DFT results

Task: estimate the CCSD(T)//ωB97X-D3(BJ) result for gaseous TiCpCl (name: chloro(cyclopentadienyl)titanium) (remark: not checked against measurements).
Answer: vertical ionization energy 6.89 eV, adiabatic ionisation potential (AIP) 6.77 eV and vertical electron affinity EA_v 0.49 eV

Q: What does ωB97M-V/SMD//B3LYP-D4 give for the intermediate in the aqueous cleavage of the Sc-N bond of Sc(OH)2(H2O)-NHSc(OH)2(H2O) (a cluster model of ScN) by HF with H3O⁺ (3 further explicit waters, etchant at 1 mol/L, its parts already together, a path on which the metal first binds the new group; at this point: with the bond whole and a new group other than water on the metal)?
A: The Wiberg bond index (WBI) for the Sc-N bond to the departing group is 0.51, the intrinsic atomic orbital (IAO) charge on the Sc center is 1.45 e, the IAO charge q(N) of the leaving atom is -0.99 e and the WBI of the newly formed Sc–F bond is 0.69.

Q: What does ωB97X-D3(BJ) give for gaseous FeO(OH) (name: hydroxooxoiron) (remark: a ground state's spin is unsure)?
A: The vibrational zero-point energy is 0.379 eV.

Task: estimate the r2SCAN result for an O atom (of a hydroxyl; neighbours Zn at 1.92 Å (which has 4 O), Zn at 2.05 Å (3 O); H at 0.982 Å; 0.98 Å from the defect) at interstitial H (charge -1; as a hydroxyl; nearest metals Zn at 2.5 Å, Zn at 2.5 Å, Zn at 2.6 Å, Zn at 2.8 Å and Zn at 3.0 Å) in amorphous multicomponent oxide with In, Ga and Zn cations in a mole ratio of 1:3:6 (remark: not checked against measurements; a learned potential made the glass; it may ionize in a larger cell; metals trap two of the electrons, and in HSE06 such forms are almost never as stable as charge +1; without the cell's charged background, about 0.2 eV higher per unit of positive charge; with the core hole its sign may differ).
Answer: initial-state O 1s core-level binding energy shift relative to the O average in the defect-free film -0.36 eV and initial-state ΔBE(O 1s) vs. the same atom without the defect 0.13 eV

Q: What does PBEsol (partly with r²SCAN force constants) + T-matrix and Boltzmann transport give for a gallium substitutional on carbon in 4H-SiC (4H phase, 1×10²⁰ cm⁻³ defects on C h sites, charge state -1, without free-carrier scattering, orientationally averaged) (remark: the same calculation in r2SCAN missed its lab check on dopants that give free carriers)?
A: The lattice thermal conductivity at 300 K with defect scattering from the mass difference only is 198 W/m-K.

Task: estimate the r2SCAN result for the 42 In atoms in amorphous In-Ga-Zn oxide (In:Ga:Zn = 3:1:1) (defect-free, quenched sample 4) (remark: not checked against measurements; a learned potential made the glass).
Answer: std dev of initial-state ΔBE(In 1s) over atomic sites 0.25 eV, most negative deviation of the initial-state indium 1s binding energy from its mean -0.44 eV and highest initial-state In 1s binding energy minus the mean for the same atoms 0.43 eV

Q: What does RPBE//rev-vdW-DF2 give for the surface reaction NH2(ads) + O(ads) → NH(ads) + OH(ads) on Ru(10-11) (remark: the barrier may be too low, as DFT didn't follow the whole path)?
A: The Ea relative to separately adsorbed reactants is 0.99 eV.

Q: What does LAK + Landauer transport give for the B interstitial at the Σ5 (210)[001] symmetric tilt GB of L12 Al3Sc (boundary loaded with 2.68 solute atoms per nm²) (remark: the same calculation in r2SCAN missed its lab check on pure metals' clean boundaries; the solute changed the boundary's structure; may not be converged)?
A: The solute contribution to the specific grain boundary resistance is 0.48 fΩ m², the area-normalized resistance is 2.05 fΩ m², the average reflection probability R is 54.0 % and the Landauer conductance per unit area is 0.2640 ×10¹⁵ S/m².

Q: What does r2SCAN give for P-site-doped InP (F-43m) with 3.1×10²⁰ O atoms per cm³ (1.56% of that sublattice) (ordered neutral dopants, r2SCAN+rVV10 lattice parameters of the pristine host, spin-orbit coupling neglected) (remark: not checked against measurements)?
A: The calculated intrinsic band gap of the host material is 1.083 eV.

Q: What does RPBE//rev-vdW-DF2 give for MoCp adsorbed on Mo(321) (remark: the same calculation in rev-vdW-DF2 missed its lab check)?
A: The formation energy (reference species: Mo(s), CH4(g), H2(g)) is 5.81 eV.

Q: What does r2SCAN give for a cobalt substitutional on germanium in rutile GeO2 (ground-state configuration in each charge state) (remark: not checked against measurements)?
A: The relaxation volume in charge state 0 is -1.9 Å3.

Task: estimate the r²SCAN ΔSCF on r²SCAN+rVV10 geometries result for an O atom (bonded to H and C; donating an H bond to O) of intact adsorbed acetic acid on monoclinic HfO2(-111) hydroxylated to 2.3 bridged and 2.3 terminal OH groups/nm² (adsorption density 0.76 nm⁻²) (remark: its lab check passed, but had no case like this; at best metastable, as a reacted form is lower).
Answer: oxygen 1s ionisation energy referred to the adsorbate-free surface's vacuum level after calibration against a single measured line 538.25 eV, ΔEB(O 1s) relative to the substrate line 3.05 eV, O 1s BE shift from the substrate line (initial-state part only) 1.56 eV and relaxation contribution to the O 1s chemical shift with respect to the substrate peak 1.49 eV

Q: What does HSE06 give for the aluminum vacancy in rhombohedral LaAlO3 (R-3c, rhombohedral) (ground-state configuration in each charge state) (remark: rough, as the host's stress is far from linear; it may have changed its form; not checked against measurements)?
A: The formation energy at -2% (001) biaxial strain relative to the unstrained crystal, charge state -3, Fermi level at the valence band maximum is 205 meV.

Task: estimate the r2SCAN result for an O atom (bonded to 1 Ga and 2 Zn; 3.12 Å from the defect) at an O vacancy holding one H (charge -1; as H on metal; the missing O was bonded to 2 Ga and 2 Zn; nearest metals Zn at 2.0 Å, Ga at 2.0 Å, Zn at 2.0 Å, Ga at 2.4 Å and Zn at 3.3 Å) in InGaZnO4 in the amorphous state (remark: such values missed their lab check; a learned potential made the glass; metals trap two of the electrons, and in HSE06 such forms are almost never as stable as charge +1).
Answer: oxygen-17 quadrupolar coupling C_Q -3.34 MHz and asymmetry parameter of the nuclear quadrupole interaction 0.65

Q: What does HSE06 on r²SCAN+rVV10 geometries give for Ca substituting for Pb at the 180° domain wall on (100) in tetragonal PbTiO3 (epitaxially strained to SrTiO3 (a and b fixed), charge state q = 0, defect at fractional coordinates (0, 0, 0) of the non-polar parent cell, one defect per 65 Å² of wall) (remark: not checked against measurements)?
A: The trapping energy of the defect at the domain wall, positive if attractive is -0.003 eV and the magnitude of the energy change of the defect from one domain to the other is 0.002 eV.

Q: What does r²SCAN on HSE06 geometries give for the germanium–germanium complex (Ge_{Si}–Ge_{Si}) in alpha-quartz SiO2 (charge -1, spin 1/2, about C1 symmetry, nucleus: O with 1 Si at 1.59 Å and 1 Ge at 1.85 Å, 1.85 Å from the atom with the most spin) (remark: this charge is never the stable one; in a test radical the isotropic part was over 25% off the all-electron value)?
A: The isotropic part of the ¹⁷O hyperfine tensor is -137 MHz and the anisotropic ¹⁷O hyperfine coupling constant b (A∥ = a + 2b) is -25.7 MHz.

Q: What does r²SCAN ΔSCF on r²SCAN+rVV10 geometries give for a C atom (in C9H17N2Zr; bonded to 3 H and N; one of 4 alike) of the adsorbed product of the step N-H* + ZrCp(NMe2)3 → N-Zr(C5H5)(NMe2)2* + HNMe2 on β-Si3N4(0001) with 6.0 NH2 and 6.0 NH per nm² (coverage 0.67 per nm²) (remark: its lab check passed, but had no case like this; the product may have lower forms)?
A: The carbon 1s ionisation energy referred to the adsorbate-free surface's vacuum level after calibration against a single measured line is 289.76 eV.

Q: What does RPBE give for InAs (F-43m, cubic) (under uniaxial tension along [100], all other stress components relaxed)?
A: The tensile stress (true) at 30% extension is 11.6 GPa, the tensile stress (true) at 32.5% extension is 11.7 GPa, the tensile stress (true) at 35% extension is 11.5 GPa and the tensile stress (true) at 37.5% extension is 11.0 GPa.

Q: What does PBEsol ΔSCF on r²SCAN+rVV10 geometries give for a B atom (in BCl2; bonded to 2 Cl, and to Si of the surface) of reacted BCl3 (split into BCl2 (on Si) and Cl (on Si)) on bare Si(100), with buckled dimers (p(2×2)) (coverage 0.85 per nm²) (remark: its lab check passed, but had no case like this; other products may be lower; less sure, as electrons probably drifted into a level that the hole pulls down)?
A: The boron 1s ionisation energy referred to the adsorbate-free surface's vacuum level after calibration against a single measured line is 196.21 eV.

Q: What does PBEsol (partly with r²SCAN force constants) + T-matrix and Boltzmann transport give for a lanthanum substitutional on gallium in GaAs (neutral, La relaxed off-center, defect concentration 1 × 10²⁰ cm⁻³) (remark: the same calculation in r2SCAN missed its lab check; from a small supercell, whose images affect the defect strongly)?
A: The lattice thermal conductivity at 300 K with a boundary scattering length of 20 nm is 4.11 W/m-K, the lattice thermal conductivity at 300 K with a boundary scattering length of 100 nm is 6.80 W/m-K and the lattice thermal conductivity at 300 K with a boundary scattering length of 1000 nm is 10.3 W/m-K.

Task: estimate the r²SCAN on HSE06 geometries result for the hydrogen–vacancy complex (H_{i}–V_{Ga}) in β-Ga2O3 (charge -1, spin 1/2, on the Ga site with 4 O at a mean 1.84 Å, about Cs symmetry, nucleus: O with 4 Ga at 1.87 to 2.09 Å, 2.74 Å from the atom with the most spin, mean of 2 alike) (remark: in a test radical the isotropic part was over 25% off the all-electron value).
Answer: isotropic part of the ¹⁷O hyperfine tensor -5.24 MHz and anisotropic ¹⁷O hyperfine coupling constant b (A∥ = a + 2b) -5.91 MHz

Task: estimate the HSE06 (partly with r²SCAN force constants) + T-matrix and Boltzmann transport result for iron in an interstitial position in cubic In2O3 (defect conc. 1E20/cm3, q = +3, 5 unpaired e⁻, excl. free-carrier scattering) (remark: the same calculation in r2SCAN missed its lab check on dopants that give free carriers; the defect's scattering is probably a little low; leaves out scattering by the defect's spin or reorientation).
Answer: mean inverse phonon lifetime at 0.5 THz from defect-induced force-constant changes alone 0.49 ns⁻¹, mean inverse phonon lifetime at 1 THz from defect-induced force-constant changes alone 16 ns⁻¹, mean inverse phonon lifetime at 1.5 THz from defect-induced force-constant changes alone 270 ns⁻¹, mean inverse phonon lifetime at 2 THz from defect-induced force-constant changes alone 140 ns⁻¹, mean inverse phonon lifetime at 3 THz from defect-induced force-constant changes alone 190 ns⁻¹ and mean inverse phonon lifetime at 4 THz from defect-induced force-constant changes alone 160 ns⁻¹

Q: What does r²SCAN+rVV10//rev-vdW-DF2 give for I2 adspecies on the Si termination of NbSi2(10-12) (remark: the same calculation in rev-vdW-DF2 missed its lab check on binding energies; some starts fell apart, so it may be short-lived)?
A: The ΔG of adsorption at 200 °C and a pressure of 10 Pa, harmonic adsorbate model is 0.42 eV, the ΔG of adsorption at 300 °C and a pressure of 10 Pa, harmonic adsorbate model is 0.65 eV and the ΔG of adsorption at 400 °C and a pressure of 10 Pa, harmonic adsorbate model is 0.87 eV.

Task: estimate the r2SCAN result for a free-standing 0.71 nm thick (0001) film of WC (P-6m2) (5 atomic layers, both faces W-terminated, 300 K, current along [1-100]) (remark: not checked against measurements).
Answer: width-normalized ballistic conductance at ΔEF = -0.2 eV 5.50 G₀/nm, width-normalized ballistic conductance at ΔEF = -0.1 eV 5.00 G₀/nm, width-normalized ballistic conductance at ΔEF = +0.1 eV 4.17 G₀/nm and width-normalized ballistic conductance at ΔEF = +0.2 eV 3.63 G₀/nm